Simulation summary

According to TASK on r²SCAN geometries, InAlP2 in space group P-4m2 doped to 6.8×10²⁰ cm⁻³ with S on the P sublattice (3.12% of sites) (ordered alloy, neutral dopants in a periodic supercell, undoped r2SCAN lattice parameters, without SOC) (remark: the same calculation in HSE06 missed its lab check; the sampled k-points may miss some valleys) has an electron optical effective mass (undoped host, same electron concentration, jellium background) of 0.472 mₑ and an unscreened plasma frequency of the undoped host with the same number of electrons in a jellium background of 1.41 eV.
At the LAK on r²SCAN geometries level, cubic BN (F-43m) with Sn on 1.56% of the B sites (1.3×10²¹ cm⁻³) (periodic array of neutral dopants, at the undoped r2SCAN lattice, no spin-orbit coupling) (remark: the same calculation in HSE06 missed its lab check) shows a Drude effective mass of the dopant-free host with as many conduction electrons, modelled with rigid bands of 0.426 mₑ and a ħω_p (unscreened, undoped host in the RBA, equal electron density) of 2.07 eV.